{"formula": "Ti-Nb compound TiNb5", "sg": "#65", "case": "(100) slab, 6.9 Å film", "xc": "HSE06", "calculated bandgap [eV]": 0.0}
{"formula": "Hf5S5Se3Te2", "sg": "#8", "case": "sheet, 1 layer", "xc": "HSE06+D3", "conduction band minimum below the vacuum level [eV]": 4.7}
{"formula": "Co-Cu-Sn compound CoCuSn2", "sg": "#187", "case": "(11-20) slab, 10.0 Å film", "xc": "r2SCAN", "density of electronic states g(E) within roughly 0.2 eV on either side of the Fermi level [states/eV per atom]": 0.525, "spin polarisation in the vicinity of the Fermi level [%]": -20.66, "largest local magnetic moment (spin contribution) [μ_B]": 1.815}
{"formula": "W4MoGe5Si5", "sg": "#1", "xc": "r2SCAN", "cell parameter a [angstrom]": 4.622, "length of lattice vector b [angstrom]": 6.531, "unit cell dimension c [angstrom]": 8.003}
{"formula": "La2PtAl3", "sg": "R-3m", "case": "neutral Pt vacancy, 24-atom cell, from the pure elements", "xc": "HSE06", "remark": "doubtful: it includes the strain energy of another functional's geometry", "ΔEf [eV]": 3.1}
{"formula": "gallium aluminum nitride (Ga6AlN7)", "sg": "#8", "case": "neutral N_i, 28-atom cell, from the pure elements", "xc": "SevenNet-l3i5 (machine-learned potential)", "ΔEf [eV]": 3.5}
{"formula": "In5Ga3P3As5", "sg": "#25", "case": "neutral As_In (next to 2 As and 2 P), 32-atom cell, from the pure elements", "xc": "rVV10", "remark": "doubtful: it includes the strain energy of another functional's geometry", "ΔEf [eV]": 1.5}
{"formula": "yttrium hafnium zirconium nitride (Y2HfZrN4)", "sg": "#10", "case": "neutral Hf_Zr, 64-atom cell", "xc": "PBEsol", "remark": "doubtful", "density of electronic states g(E) within roughly 0.4 eV on either side of the Fermi level [states/eV per atom]": 0.262}
{"formula": "B1 NbC", "case": "Y_Nb, 1 in 27", "xc": "mBEEF", "density of electronic states g(E) within roughly 0.4 eV on either side of the Fermi level [states/eV per atom]": 0.346}
{"formula": "Sr-Mg-Ag-Al compound SrMgAgAl2", "sg": "#44", "xc": "PBEsol", "bulk elastic modulus [GPa]": 54}
{"formula": "potassium cadmium chloride (K2CdCl4)", "sg": "#12", "case": "(100) slab, 17.2 Å film", "xc": "LDA", "remark": "doubtful: it includes the strain energy of another functional's geometry", "surface formation energy [J m⁻²]": 0.2}
{"formula": "CdSnAsSb(010) surface", "sg": "#9", "case": "4.5 Å film", "xc": "HSEsol", "calculated min. direct gap [eV]": 1.437}
{"formula": "RhPtSi", "sg": "F-43m", "case": "Fe substituting for Pt, 1 in 8", "xc": "r2SCAN", "cell parameter a [angstrom]": 5.618, "average distance from the dopant site to its 4 nearest neighbors [angstrom]": 2.490, "change in cell volume per atom [%]": -0.146}
{"formula": "Co-Pd-Ni compound CoPd3Ni3", "sg": "#44", "xc": "PBEsol", "density of electronic states g(E) within roughly 0.2 eV on either side of the Fermi level [states/eV per atom]": 1.274, "spin polarisation in the vicinity of the Fermi level [%]": -75.07, "isotropic shear modulus μ (Hill approximation) [GPa]": 84.26, "Young's modulus (Voigt–Reuss–Hill average) [GPa]": 223.4, "largest local magnetic moment (spin contribution) [μ_B]": 1.952, "Poisson's ratio νH in the Hill approximation": 0.325}
{"formula": "In5AlAs6", "sg": "P-1", "case": "neutral In-on-Al antisite, 48-atom cell, from the pure elements", "xc": "OFR2", "remark": "doubtful: it includes the strain energy of another functional's geometry", "ΔEf [eV]": 0.1}
{"formula": "barium palladium platinum sulfide (Ba2PdPtS12)", "sg": "#2", "xc": "HSE06", "calculated bandgap [eV]": 2.1}
{"formula": "calcium vanadium oxide (Ca6VO8)", "sg": "#225", "case": "Y_Ca, 1 in 12", "xc": "r2SCAN", "remark": "doubtful: the average over energy may be far from the value at the Fermi level itself, and can even change the other way", "density of electronic states g(E) within roughly 0.4 eV on either side of the Fermi level [states/eV per atom]": 0.130}
{"formula": "AgHg2AlSe4", "sg": "I-42m", "case": "(100) surface, 9.0 Å film", "xc": "HSE06", "conduction band minimum below the vacuum level [eV]": 4.4}
{"formula": "vacancy-ordered double perovskite Cs2SnBr6", "sg": "Fm-3m", "case": "(111) surface, 18.7 Å film", "xc": "LDA", "remark": "doubtful: it includes the strain energy of another functional's geometry", "surface formation energy [J m⁻²]": 0.1}
{"formula": "grossite (CaAl4O7)", "case": "Fe_Al (site 2 of 2), 1 in 16", "xc": "r2SCAN", "remark": "doubtful: the cell isn't fully relaxed", "net spin magnetization integrated over the cell [μ_B]": 5, "largest local magnetic moment (spin contribution) [μ_B]": 3.832}
{"formula": "2H-MoSSe", "case": "sheet, 2 layers", "xc": "rev-vdW-DF2", "remark": "doubtful", "ionization energy [eV]": 6.1}
{"formula": "titanium niobium nitride (Ti2Nb4N3)", "sg": "#8", "case": "Hf_Nb (site 3 of 3), 1 in 12", "xc": "r2SCAN+SOC", "remark": "doubtful: it includes the strain energy of another functional's geometry", "energy of substitution [eV]": -0.2}
{"formula": "Hf-Ru-Al compound Hf2RuAl3", "sg": "#166", "case": "neutral C_i, 24-atom cell", "xc": "HSE06", "density of electronic states g(E) within roughly 0.4 eV on either side of the Fermi level [states/eV per atom]": 0.465}
{"formula": "InMnF3", "sg": "Ama2", "case": "(100) surface, 4.1 Å film", "xc": "HSE06", "remark": "not the ground state", "calculated bandgap [eV]": 4.1}